Computed values

- In4P3As (space group Amm2): r2SCAN mean electron mass 0.06 m_e
- 2H-SiC, -0.5% uniaxial strain along [0001]: WC mean electron mass 0.35 m_e; vs measured: unstrained SiC (phase not stated): electron mass = 0.6 m_e
- ZnSn₂O₃, two-dimensional structure: LDA mean electron mass 0.51 m_e
- orthorhombic ZnGeN2 (space group Pna21), -2% biaxial strain in the (001) plane: PBE mean electron mass 0.18 m_e
- Al₄P₃As (space group Cm), -2.4% uniaxial strain along [010]: r2SCAN mean electron mass 0.32 m_e
- Mo₂S₃Se, two-dimensional structure, +1.5% uniaxial strain along a shortest lattice vector: SCAN mean electron mass 0.43 m_e
- CdZnGa₄O₈ (space group F-43m): PBEsol mean electron mass 0.21 m_e
- ZnCr₂O₄ (space group I4₁/amd), +2.25% biaxial strain in the (001) plane, other dimensions held: PBEsol mean electron mass 0.86 m_e
- hexagonal BN: GFN1-xTB (tight binding) mean electron mass 0.71 m_e
- Y₄AsO₄Cl (space group P2/m), -1% uniaxial strain along [010]: r2SCAN mean electron mass 0.69 m_e
- Mg₂CdZnO₄ (space group Pm), -1.6% biaxial strain in the (001) plane: AM05 mean electron mass 0.25 m_e
- SrAl₂HfO₆ (space group R32): PBE mean electron mass 0.64 m_e
- TiSi2O6 (space group C222), +0.75% biaxial strain in the (001) plane: r2SCAN (remark: doubtful) mean electron mass 3.65 m_e
- Li₂Al₂SiGe₃O₁₂ (space group P1): PBE mean electron mass 0.45 m_e
- Ag₂LiCl₂Br (space group P3m1), +3% biaxial strain in the (0001) plane: PBEsol mean electron mass 0.29 m_e
- InGaAlP₃ (space group Cm), -4.5% uniaxial strain along [010], other dimensions held: r2SCAN mean electron mass 0.33 m_e
- NaBiTiSnO₆ (space group R3), -3% uniaxial strain along [11-20]: SCAN mean electron mass 0.75 m_e
- GaAlN₂ (space group P3m1), +1.6% biaxial strain in the (0001) plane: revPBE+D3(BJ) mean electron mass 0.24 m_e
- Y₂TaNbO₈ (space group C2), +2.4% biaxial strain in the (010) plane, other dimensions held: PBE (remark: doubtful) mean electron mass 3.18 m_e
- Hf2S3Se (space group P3m1), +3% biaxial strain in the (0001) plane: PBE+D3(BJ) mean electron mass 0.73 m_e
- MgCdSn₂O₆ (space group R3): r2SCAN mean electron mass 0.25 m_e
- MgTiO3 (space group R-3), on the lattice of MgSnO3: r2SCAN (remark: doubtful) mean electron mass 3.62 m_e
- TiNiP₂S₆ (space group C2): vdW-DF-cx (remark: doubtful: the gap is so narrow that the bands may be inverted) mean electron mass 1.20 m_e
- AgP₂ (space group P2₁/c), -2% biaxial strain in the (001) plane: PBEsol+D3 (remark: doubtful) mean electron mass 0.46 m_e